First-principles data

With DFT (PBEsol), we obtain for an isolated Co adatom on Mo(211) (remark: the same calculation in r2SCAN+rVV10 missed its lab check on metal adatoms; functionals disagree on its spin) an adsorption energy from the free atom (negative if bound) of -5.537 eV.
Calculations on an isolated Cl adatom on Hf(0001) with DFT (PBEsol) (remark: not checked against measurements) yield an adsorption energy from the free atom (negative if bound) of -5.264 eV.
Calculations on an isolated Sn adatom on Rh(110) with r2SCAN+rVV10 (remark: this method missed its lab check on metal adatoms; the slab's magnetism may be an artefact) yield an adsorption energy from the free atom (negative if bound) of -5.559 eV.
With DFT (PBEsol), we obtain for a single Ru adatom on Cu(100) with Sn in a quarter of its top layer (remark: the same calculation in r2SCAN+rVV10 missed its lab check on metal adatoms; the adatom is metastable, as it's lower once it enters or rearranges the surface; the adatom is partly embedded, or the surface buckles under it; the added element's arrangement is assumed) an adsorption energy from the free atom (negative if bound) of -4.487 eV.
Calculations on an isolated Cr adatom on Ta(110) with r2SCAN+rVV10 (remark: this method missed its lab check on metal adatoms) yield an adsorption energy from the free atom (negative if bound) of -3.295 eV.
Calculations on isolated Ta(ads) on biaxially strained Ru(0001) (ε = −3%, compressive) with DFT (PBEsol) (remark: the same calculation in r2SCAN+rVV10 missed its lab check on metal adatoms) yield an adsorption energy from the free atom (negative if bound) of -8.349 eV.